Calculated properties

When a gain peak (mostly the symmetric Ge-H stretch of GeH2 bonded to Ge) in the infrared difference spectrum (after less before, reacting groups only, field normal to the surface, 20 cm-1 line width) of the step Ge2H6(g) → Ge2H5* + H* (at neighbouring atoms of two dimers in one row (bare Si and bare Si)) on adsorbate-free Si(001)-(2x1) (simulation cell of 2.4 nm²) is calculated with r2SCAN+rVV10 (remark: not checked against measurements; this method's intensities are noisy on Si and Ge, and weak ones by twofold or more; the product may have lower forms), the infrared intensity gained (per cell, as that of one line of the same height) is 39 km/mol.
We ran r2SCAN-D4//ωB97X-D3(BJ) on the gas-phase ion-pair formation e⁻ + Co(CO)2(NO)(CNMe) → Co(CO)2(CNMe)⁺ + NO⁻ + e⁻ (CNMe: methyl isocyanide) (remark: not checked against measurements) and found that its thermochemical threshold energy at 0 K is 8.99 eV.
We ran r2SCAN-D4//ωB97X-D3(BJ) on the gas-phase dissociative electron attachment e⁻ + SiH2(OMe2) → SiH(OMe2)⁻ (as loosely held pieces) + H (remark: not checked against measurements) and found that its thermochemical threshold energy at 0 K is 2.35 eV.
When (cyclopentadienyl)tris(dimethylamido)hafnium adsorbed on a full inhibitor layer of butanoic acid (bound by nPrCOOH + OH* → C4H7O2* + H2O; 3.4 per nm²) on amorphous SiO2 with 4.1 OH per nm² (1.45 nm² cell) is calculated with r2SCAN+rVV10 (remark: not checked against measurements; one patch of a glass that a learned potential made; the slab has a lower form), the molecular adsorption energy (negative if bound) is -0.84 eV.
We ran harmonic transition-state theory on rev-vdW-DF2 on the reaction W((CH3)3CN)2(CH3NCH2)(N(CH3)2)* → W((CH3)3CN)2(N(CH3)2)* + CH3NCH2* on Si-terminated tetragonal WSi2(112) (remark: this method missed its lab check on barriers; the surface itself rearranges; the barrier may be too low, as DFT didn't follow the whole path) and found that its log10 of the backward rate constant in s⁻¹ (300 °C, per site at unit coverages) is 1.9.
We ran HSE06 on r2SCAN geometries on an O atom (bonded to 3 In and 1 Ga; 3.51 Å from the defect) at interstitial H (charge +1; as a hydroxyl; nearest metals In at 2.6 Å, In at 2.6 Å, In at 3.0 Å, In at 3.1 Å and In at 3.2 Å) in amorphous 10:1:1 indium-gallium-zinc oxide (remark: such values missed their lab check; a learned potential made the glass; includes a lasting rearrangement of the glass) and found that its quadrupole coupling C_Q of ¹⁷O is 3.80 MHz.
When AlH(CH3)2* dissociation to Al(CH3)2* and H* on the Al/Ni-terminated NiAl(110) surface at a preadsorbed CO coverage of 8.5 nm⁻² (A = 0.94 nm²) is calculated with optB88-vdW//rev-vdW-DF2 (remark: this method puts whole depositions too far uphill; the products may have a lower form, or attract), the reaction energy (each species adsorbed separately) is -0.19 eV.
We ran DD-RSH-CAM on interstitial copper (Cu_i) in gamma-indium(II) selenide (remark: a lower state may be missing; this method missed its lab check) and found that its highest stable charge is 1 e and its lowest stable charge is 0.00 e.
When a free-standing (101) slab of tetragonal (P42/nmc) ZrO2 with 5 cation layers (indexing cell: 3.6 × 3.6 × 5.2 Å, surface substitution: O → 2 F, count on each face: 2 per 45 Å² cell) is calculated with LDA on r2SCAN+rVV10 geometries (remark: not checked against measurements), the surface energy (mean of both faces, relative to the crystal and free HF and H2O at 0 K) is -0.14 J/m², the energy relative to the bulk monoclinic (P21/c) phase and free HF and H2O at 0 K is 15.3 meV per cation, the energy of the crystal that it was cut from relative to the bulk monoclinic (P21/c) phase is 54.7 meV per cation, the energy change from the bare film (per O replaced by 2 F, taking up HF and giving off H2O, negative if favorable) is -2.199 eV and the magnitude of the difference between its faces' vacuum levels is 0.00 eV.
We ran HSE06 on Pca2₁ ZrO2 with 6.25% Sr on cation sites and compensating vacancies on 3.12% of O sites, dopants filling adjacent cation planes perpendicular to the b axis in turn (fully relaxed Zr30Sr2O62 supercell) (remark: not checked against measurements) and found that its lattice constant a is 5.294 Å, its lattice constant b is 5.067 Å and its lattice constant c is 5.131 Å.
We ran ωB97M-V/SMD//B3LYP-D4 on aqueous Si-O scission with HCl as the etching species (Si(OH)2F-OSiH3 cluster for SiO2) (with 3 extra waters treated explicitly, 1 mol L⁻¹ preassembled etchant, direct pathway involving no adduct) (remark: this method missed its lab check) and found that its electronic energy of the reactant complex relative to the separated reactants is -41.9 kJ/mol, its electronic energy of the transition state relative to the separated reactants (Si-Cl forms, Si-O breaks and 2 H transfers) is 32.5 kJ/mol and its electronic energy of the product complex relative to the separated reactants is 2.7 kJ/mol.
When the band of the symmetric N-H stretch of hydrogen-bonded NH2 bonded to Si (one mode per cell) at the reacting site after the step N-H* + Hf(MeCp)2Me(OMe) → N-Hf(MeCp)2(OMe)* + CH4 on β-Si3N4(0001) with 6.0 NH2 and 6.0 NH per nm² (1.5 nm² cell) is calculated with PBEsol (remark: such values missed their lab check in r2SCAN+rVV10; the product may have lower forms), the harmonic wavenumber is 3308 cm-1.